Simulation summary

We ran r²SCAN+U on Ni3Mo2O8(TeO3) (space group C2/m) (remark: without LO-TO splitting) and found that its highest Γ-point phonon frequency is 960 cm⁻¹. When NaZr2VF11 (space group C2/m) is calculated with r²SCAN+U (remark: has imaginary modes; without LO-TO splitting), the highest Γ-point phonon frequency is 624 cm⁻¹. When Bi4GeTe6S (space group P-3m1) is calculated with r²SCAN+rVV10 (remark: without LO-TO splitting), the highest Γ-point phonon frequency is 214 cm⁻¹. When MgAl2GeN4 (space group I-42m) is calculated with r²SCAN (remark: without LO-TO splitting), the highest Γ-point phonon frequency is 736 cm⁻¹. We ran r²SCAN on herderite (CaBe(PO4)F) (remark: without LO-TO splitting) and found that its highest Γ-point phonon frequency is 1152 cm⁻¹. We ran r²SCAN on MgPtTaO6 (space group P4_2nm) (remark: without LO-TO splitting) and found that its highest Γ-point phonon frequency is 817 cm⁻¹. We ran r²SCAN on IrVO5 (space group C2/c) (remark: without LO-TO splitting) and found that its highest Γ-point phonon frequency is 913 cm⁻¹. When AgCuZnF6 (space group P-31c) is calculated with r²SCAN (remark: without LO-TO splitting), the highest Γ-point phonon frequency is 459 cm⁻¹. When Ca3PCl3 (space group Pm-3m) is calculated with r²SCAN+rVV10 (remark: without LO-TO splitting), the highest Γ-point phonon frequency is 286 cm⁻¹. When Ga2Al4O9 (space group P-3c1) is calculated with r²SCAN (remark: without LO-TO splitting), the highest Γ-point phonon frequency is 820 cm⁻¹. When Sr6Fe(CN2)2N3 (space group P2_12_12) is calculated with r²SCAN (remark: without LO-TO splitting), the highest Γ-point phonon frequency is 2053 cm⁻¹. We ran r²SCAN on Hf2ZrNi4As4 (space group Pm) (remark: without LO-TO splitting) and found that its highest Γ-point phonon frequency is 287 cm⁻¹. When Sc2Co3Si (space group P63/mmc) is calculated with r²SCAN (remark: without LO-TO splitting), the highest Γ-point phonon frequency is 361 cm⁻¹. We ran r²SCAN+U on BaNi(SeO4)2 (space group R-3) (remark: without LO-TO splitting) and found that its highest Γ-point phonon frequency is 886 cm⁻¹. When YTiBO5 (space group C2/c) is calculated with r²SCAN (remark: has imaginary modes; without LO-TO splitting), the highest Γ-point phonon frequency is 968 cm⁻¹. We ran r²SCAN on Ni4GeSi3 (space group P2_1/m) (remark: without LO-TO splitting) and found that its highest Γ-point phonon frequency is 402 cm⁻¹.